DFT results

PBEsol gives ZnFe5 (space group Cmmm, No. 65) an a of 3.966 Å, a b-axis length of 11.85 Å, a cell length c of 2.879 Å, a D_calc of 8.459 g cm⁻³, an avg. NN distance rNN of 2.424 Å and a separation of the closest pair of atoms of 2.419 Å.

HSE06 gives W6Mg12O29N (space group Cm, No. 8) an a of 10.10 Å, a b-axis length of 11.37 Å and a cell length c of 10.04 Å.

r2SCAN gives cadmium replacing gold (next to 4 Ag, 2 Au and 6 Zn) in Zn5Ag2Au5 (space group C2/m, No. 12) (1 in 15) an a of 12.25 Å, a b-axis length of 3.832 Å, a cell length c of 9.291 Å, a doped-site bond distance d_avg, averaged over the 12 nearest neighbours of 2.860 Å and a relative change in volume per atom of 0.404 %.

rVV10 gives PtSnSe4 (space group P-3m1, No. 164) an a of 3.878 Å and a cell length c of 22.30 Å.

r2SCAN+D3(BJ) gives PtSn4S10 (space group C2/m, No. 12) an a of 31.38 Å, a b-axis length of 3.637 Å, a cell length c of 5.837 Å, a D_calc of 4.938 g cm⁻³, an avg. NN distance rNN of 2.502 Å and a conventional-cell β of 90.42 °.

r2SCAN+D3(BJ) predicts that 1T-VSe2 has an a of 3.404 Å, a cell length c of 6.073 Å, a D_calc of 5.693 g cm⁻³, an avg. NN distance rNN of 2.490 Å and a mean V–neighbor distance (6 nearest neighbors) of 2.490 Å. In the lab, it shows a = 3.35, c = 6.1 Å (1T).

r2SCAN predicts that SnGe2N4 (space group I-42d, No. 122) has an a of 7.016 Å and a cell length c of 7.059 Å.

r2SCAN predicts that manganese replacing magnesium in post-perovskite MgGeO3 (1 in 6) has an a of 2.820 Å, a b-axis length of 9.387 Å, a cell length c of 6.950 Å, a doped-site bond distance d_avg, averaged over the 8 nearest neighbours of 2.272 Å and a relative change in volume per atom of 1.178 %.

r2SCAN predicts that antimony replacing tellurium in ordered CdSe0.75Te0.25 (space group Pc, No. 7) (1 in 4) has an a of 8.497 Å, a b-axis length of 7.701 Å, a cell length c of 8.347 Å, a doped-site bond distance d_avg, averaged over the 4 nearest neighbours of 2.769 Å and a relative change in volume per atom of -0.103 %.

r2SCAN gives chromium replacing vanadium in tetragonal scheelite VBiO4 (1 in 4) an a of 5.115 Å, a cell length c of 11.64 Å, a doped-site bond distance d_avg, averaged over the 4 nearest neighbours of 1.707 Å and a relative change in volume per atom of -0.091 %.

r2SCAN gives Ni3RuV3Si5 (space group R3m, No. 160) an a of 3.823 Å and a cell length c of 39.61 Å.

r2SCAN predicts that antimony replacing arsenic (site 2 of 2) in ordered AlP0.5As0.5 (space group C222, No. 21) (1 in 18) has an a of 5.594 Å, a b-axis length of 16.77 Å, a cell length c of 5.585 Å, a doped-site bond distance d_avg, averaged over the 4 nearest neighbours of 2.592 Å and a relative change in volume per atom of 0.714 %.